First-principles data

amorphous In-Ga-Zn-O (In:Ga:Zn = 3:1:1), O atom (bonded to 2 In and 1 Ga; 2.99 Å from the defect) at an O vacancy (charge +2; the missing O was bonded to 2 In and 2 Zn; nearest metals In at 2.2 Å, In at 2.3 Å, Zn at 2.4 Å, Zn at 2.8 Å and Zn at 3.0 Å) by r²SCAN (remark: not checked against measurements; a learned potential made the glass; without the cell's charged background, about 0.2 eV higher per unit of positive charge; with the core hole its sign may differ) → initial-state O 1s core-level binding energy shift relative to the O average in the defect-free film 0.30 eV, O 1s binding energy shift in the initial-state approximation, relative to the same atom without the defect 0.33 eV
non-crystalline In-Zn oxide of metal composition In:Zn = 1:3, O atom (bonded to 1 In and 3 Zn; 2.81 Å from the defect) at an O vacancy holding one H (charge -1; as H on metal; the missing O was bonded to 1 In and 3 Zn; nearest metals In at 1.4 Å, Zn at 1.8 Å, Zn at 2.1 Å, Zn at 2.7 Å and Zn at 3.3 Å) by r²SCAN (remark: not checked against measurements; a learned potential made the glass; it may ionize in a larger cell; metals trap two of the electrons, and in HSE06 such forms are almost never as stable as charge +1; without the cell's charged background, about 0.2 eV higher per unit of positive charge; with the core hole its sign may differ) → initial-state O 1s core-level binding energy shift relative to the O average in the defect-free film 0.19 eV, O 1s binding energy shift in the initial-state approximation, relative to the same atom without the defect 0.21 eV
a-InGaZnO4 at a low density of 4.75 g/cm³, O atom (bonded to 1 In and 2 Ga; 2.92 Å from the defect) at interstitial H (charge -1; as H on metal; nearest metals Zn at 1.7 Å, In at 2.1 Å, Zn at 2.9 Å, In at 2.9 Å and Ga at 3.3 Å) by r²SCAN (remark: not checked against measurements; a learned potential made the glass; usually not the lowest form at this charge; without the cell's charged background, about 0.2 eV higher per unit of positive charge; with the core hole its sign may differ) → initial-state O 1s core-level binding energy shift relative to the O average in the defect-free film -0.03 eV, O 1s binding energy shift in the initial-state approximation, relative to the same atom without the defect -0.09 eV
amorphous In-Ga-Zn oxide (In:Ga:Zn = 2:1:3), O atom (bonded to 2 In and 2 Zn; 2.83 Å from the defect) at an O vacancy holding one H (charge -1; as H on metal; the missing O was bonded to 1 In, 1 Ga and 2 Zn; nearest metals In at 1.9 Å, Ga at 1.9 Å, Zn at 2.4 Å, Zn at 2.4 Å and Zn at 3.4 Å) by r²SCAN (remark: not checked against measurements; a learned potential made the glass; it may ionize in a larger cell; metals trap two of the electrons, and in HSE06 such forms are almost never as stable as charge +1; without the cell's charged background, about 0.2 eV higher per unit of positive charge; with the core hole its sign may differ) → initial-state O 1s core-level binding energy shift relative to the O average in the defect-free film -0.22 eV, O 1s binding energy shift in the initial-state approximation, relative to the same atom without the defect -0.07 eV
amorphous In-Ga-Zn-O (In:Ga:Zn = 1:3:6), O atom (bonded to 2 Ga and 1 Zn; 3.86 Å from the defect) at an O vacancy holding one H (charge -1; as H on metal; the missing O was bonded to 2 Ga and 1 Zn; nearest metals Ga at 1.8 Å, Zn at 2.0 Å, Ga at 2.4 Å, Zn at 2.5 Å and Zn at 3.1 Å) by r²SCAN (remark: not checked against measurements; a learned potential made the glass; it may ionize in a larger cell; metals trap two of the electrons, and in HSE06 such forms are almost never as stable as charge +1; without the cell's charged background, about 0.2 eV higher per unit of positive charge; with the core hole its sign may differ) → initial-state O 1s core-level binding energy shift relative to the O average in the defect-free film 0.22 eV, O 1s binding energy shift in the initial-state approximation, relative to the same atom without the defect -0.12 eV
amorphous In-Ga-Zn-O (In:Ga:Zn = 5:1:3), O atom (neighbours In at 2.10 Å (which has 5 O), In at 2.11 Å (6 O), In at 2.15 Å (6 O)), quenched structure 1, no defects by r²SCAN (remark: not checked against measurements; a learned potential made the glass) → initial-state O 1s core-level binding energy shift relative to the O average in the defect-free film -0.54 eV
non-crystalline In-Ga oxide of metal composition In:Ga = 1:2, O atom (bonded to 1 In and 3 Ga; 2.43 Å from the defect) at an O vacancy holding one H (charge -1; as H on metal; the missing O was bonded to 2 In and 2 Ga; nearest metals Ga at 1.9 Å, Ga at 2.4 Å, In at 2.5 Å, In at 2.6 Å and In at 2.7 Å) by r²SCAN (remark: not checked against measurements; a learned potential made the glass; metals trap two of the electrons, and in HSE06 such forms are almost never as stable as charge +1; without the cell's charged background, about 0.2 eV higher per unit of positive charge; with the core hole its sign may differ) → initial-state O 1s core-level binding energy shift relative to the O average in the defect-free film 0.49 eV, O 1s binding energy shift in the initial-state approximation, relative to the same atom without the defect 0.31 eV
amorphous In-Ga-Zn oxide (In:Ga:Zn = 3:1:2), O atom (bonded to 1 In, 2 Ga and 1 Zn; 3.12 Å from the defect) at an O vacancy holding two H (charge +2; as one H on metal and a hydroxyl; the missing O was bonded to 2 In and 1 Ga; nearest metals In at 2.1 Å, In at 2.4 Å, Ga at 2.4 Å, Ga at 3.2 Å and Zn at 3.5 Å) by r²SCAN (remark: not checked against measurements; a learned potential made the glass; without the cell's charged background, about 0.2 eV higher per unit of positive charge; with the core hole its sign may differ) → initial-state O 1s core-level binding energy shift relative to the O average in the defect-free film 0.08 eV, O 1s binding energy shift in the initial-state approximation, relative to the same atom without the defect 0.34 eV
amorphous In-Ga-Zn oxide (In:Ga:Zn = 3:2:1), O atom (bonded to 2 In and 2 Ga; 3.61 Å from the defect) at interstitial H (charge +1; as a hydroxyl; nearest metals Zn at 2.4 Å, Ga at 2.5 Å, In at 2.6 Å, In at 2.9 Å and Ga at 3.0 Å) by r²SCAN (remark: not checked against measurements; a learned potential made the glass; without the cell's charged background, about 0.2 eV higher per unit of positive charge; with the core hole its sign may differ) → initial-state O 1s core-level binding energy shift relative to the O average in the defect-free film 0.52 eV, O 1s binding energy shift in the initial-state approximation, relative to the same atom without the defect 0.13 eV
amorphous In-Ga oxide (In:Ga = 1:1), O atom (bonded to 3 In and 1 Ga; 3.10 Å from the defect) at an O vacancy holding one H (charge +1; as H on metal; the missing O was bonded to 2 In and 2 Ga; nearest metals In at 2.2 Å, Ga at 2.4 Å, Ga at 2.4 Å, In at 2.8 Å and Ga at 3.4 Å) by r²SCAN (remark: not checked against measurements; a learned potential made the glass; without the cell's charged background, about 0.2 eV higher per unit of positive charge; with the core hole its sign may differ) → initial-state O 1s core-level binding energy shift relative to the O average in the defect-free film 0.42 eV, O 1s binding energy shift in the initial-state approximation, relative to the same atom without the defect 0.00 eV
amorphous Ga2O3, O atom (bonded to 3 Ga; 3.04 Å from the defect) at interstitial H (charge -1; as a hydroxyl; nearest metals Ga at 2.4 Å, Ga at 2.7 Å, Ga at 2.8 Å, Ga at 2.9 Å and Ga at 3.1 Å) by r²SCAN (remark: not checked against measurements; a learned potential made the glass; metals trap two of the electrons, and in HSE06 such forms are almost never as stable as charge +1; without the cell's charged background, about 0.2 eV higher per unit of positive charge; with the core hole its sign may differ) → initial-state O 1s core-level binding energy shift relative to the O average in the defect-free film -0.13 eV, O 1s binding energy shift in the initial-state approximation, relative to the same atom without the defect 0.03 eV
amorphous In-Ga-Zn oxide (In:Ga:Zn = 1:1:4), O atom (bonded to 2 In and 1 Zn; 3.51 Å from the defect) at an O vacancy (charge 0; the missing O was bonded to 1 In, 1 Ga and 1 Zn; nearest metals In at 1.1 Å, Zn at 1.8 Å, Ga at 2.9 Å, Zn at 3.1 Å and Zn at 3.3 Å) by r²SCAN (remark: not checked against measurements; a learned potential made the glass; with the core hole its sign may differ) → initial-state O 1s core-level binding energy shift relative to the O average in the defect-free film -0.27 eV, O 1s binding energy shift in the initial-state approximation, relative to the same atom without the defect -0.01 eV
amorphous In-Zn oxide (In:Zn = 5:1), O atom (bonded to 3 In and 1 Zn; 2.72 Å from the defect) at an O vacancy holding two H (charge +2; as one H on metal and a hydroxyl; the missing O was bonded to 4 In and 1 Zn; nearest metals Zn at 2.0 Å, In at 2.3 Å, In at 2.6 Å, In at 2.7 Å and In at 2.8 Å) by r²SCAN (remark: not checked against measurements; a learned potential made the glass; without the cell's charged background, about 0.2 eV higher per unit of positive charge; with the core hole its sign may differ) → initial-state O 1s core-level binding energy shift relative to the O average in the defect-free film 0.30 eV, O 1s binding energy shift in the initial-state approximation, relative to the same atom without the defect 0.40 eV
amorphous In-Ga-Zn-O (In:Ga:Zn = 5:1:6), O atom (bonded to 2 In, 1 Ga and 1 Zn; 2.87 Å from the defect) at an O vacancy holding one H (charge +1; as H on metal; the missing O was bonded to 1 In, 1 Ga and 1 Zn; nearest metals Zn at 1.8 Å, Ga at 2.0 Å, In at 2.7 Å, Zn at 3.3 Å and Zn at 3.4 Å) by r²SCAN (remark: not checked against measurements; a learned potential made the glass; without the cell's charged background, about 0.2 eV higher per unit of positive charge; with the core hole its sign may differ) → initial-state O 1s core-level binding energy shift relative to the O average in the defect-free film 0.06 eV, O 1s binding energy shift in the initial-state approximation, relative to the same atom without the defect -0.07 eV
amorphous In-Ga-Zn-O (In:Ga:Zn = 10:1:1), O atom (bonded to 2 In and 1 Ga; 3.21 Å from the defect) at an O vacancy (charge 0; the missing O was bonded to 3 In; nearest metals In at 2.0 Å, In at 2.1 Å, In at 2.3 Å, In at 2.9 Å and Zn at 3.2 Å) by r²SCAN (remark: not checked against measurements; a learned potential made the glass; it may ionize in a larger cell; with the core hole its sign may differ) → initial-state O 1s core-level binding energy shift relative to the O average in the defect-free film 0.45 eV, O 1s binding energy shift in the initial-state approximation, relative to the same atom without the defect 0.20 eV
amorphous In-Ga-Zn-O (In:Ga:Zn = 4:2:3), O atom (bonded to 3 In and 1 Zn; 2.76 Å from the defect) at interstitial H (charge -1; as H on metal; nearest metals Zn at 1.7 Å, Zn at 1.8 Å, In at 2.4 Å, In at 3.2 Å and Ga at 3.2 Å) by r²SCAN (remark: not checked against measurements; a learned potential made the glass; usually not the lowest form at this charge; includes a lasting rearrangement of the glass; without the cell's charged background, about 0.2 eV higher per unit of positive charge; with the core hole its sign may differ) → initial-state O 1s core-level binding energy shift relative to the O average in the defect-free film -0.02 eV, O 1s binding energy shift in the initial-state approximation, relative to the same atom without the defect -0.16 eV